First-principles data

| crystal | space group | functional | formation energy [eV/atom] |
|---|---|---|---|
| YPt8Sb2 | C2/m | r2SCAN | -0.51 |
| TiMnFe | Imma | r2SCAN | -0.15 |